Simulation summary

orthorhombic Br4 Li2 Mg1 in Cmmm, Na_Mg center, under the most favorable growth conditions for the defect; r2SCAN with HSE06 band edges (remark: further charges may be stable); formation energy in the 0 charge state with the Fermi level at the valence band maximum: 1.73 eV; formation energy in the -1 charge state with the Fermi level at the valence band maximum: 3.06 eV
orthorhombic Al2 Ca2 O5 in Fmmm, Al_Ca center, under the most favorable growth conditions for the defect; r2SCAN with HSE06 band edges (remark: further charges may be stable); formation energy in the +1 charge state with the Fermi level at the valence band maximum: -1.69 eV; formation energy in the -1 charge state with the Fermi level at the valence band maximum: 7.13 eV; formation energy in the -2 charge state with the Fermi level at the valence band maximum: 12.25 eV
monoclinic As1 Mg1 P1 Si1 in Cc, Vac_P center, under the most favorable growth conditions for the defect; r2SCAN with HSE06 band edges (remark: further charges may be stable); formation energy in the +3 charge state with the Fermi level at the valence band maximum: 1.51 eV; formation energy in the +2 charge state with the Fermi level at the valence band maximum: 1.70 eV; formation energy in the +1 charge state with the Fermi level at the valence band maximum: 1.83 eV; formation energy in the 0 charge state with the Fermi level at the valence band maximum: 2.77 eV; formation energy in the -1 charge state with the Fermi level at the valence band maximum: 4.04 eV; formation energy in the -2 charge state with the Fermi level at the valence band maximum: 6.42 eV
rhombohedral Bi6 O12 W1 in R-3, Cl_O center, 18f site at (0.04, 0.17, 0.88), most favorable growth conditions for the defect; r2SCAN+rVV10 with HSE06 band edges (remark: further charges may be stable); formation energy in the +1 charge state with the Fermi level at the valence band maximum: 0.00 eV; formation energy in the 0 charge state with the Fermi level at the valence band maximum: 2.90 eV